PBEsol run on Y2Fe3Ru (R-3m), (01-12) surface finished: electron work function = 3.36 eV
r2SCAN run on MnTi2Sb3 (P63/mmc), (10-10) surface plane finished: electron work function = 4.75 eV
r2SCAN run on MnIr4Ge (P-3m1), (0001) surface finished: electron work function = 5.07 eV
r2SCAN run on TiGeSi (Cmcm), (010) surface plane finished: electron work function = 4.16 eV
PBEsol run on BeMn3Nb2 (R-3m), (11-26) surface plane, spin-unpolarized finished: electron work function = 4.36 eV
r2SCAN run on CoWNb2B3 (Cmcm), (041) surface plane finished: electron work function = 4.22 eV
r2SCAN+rVV10 run on Ba2As (I4/mmm), (112) surface plane finished: electron work function = 2.35 eV
r2SCAN run on GaIrMn (P63/mmc), (10-12) surface plane finished: electron work function = 4.63 eV
r2SCAN run on NiCoGe (Pnma), (100) surface plane finished: electron work function = 4.42 eV
r2SCAN run on Fe7TaC (Cmmm), (221) surface plane finished: electron work function = 4.64 eV
r2SCAN run on Li8Fe7CoAs8 (P-4m2), (001) surface finished: electron work function = 2.91 eV
r2SCAN run on BeFe4V2Si (R-3m), (01-15) surface plane, spin-unpolarized finished: electron work function = 4.61 eV
r2SCAN+rVV10 run on ScVTe2 (P-3m1), (20-21) surface finished: electron work function = 4.20 eV
r2SCAN run on Mn2CuAl (Fm-3m), (211) surface finished: electron work function = 4.39 eV
r2SCAN run on Al8IrRh7 (P4/mmm), (114) surface plane finished: electron work function = 4.94 eV
r2SCAN run on NiCrGd2Si4 (Pmmn), (012) surface plane finished: electron work function = 3.03 eV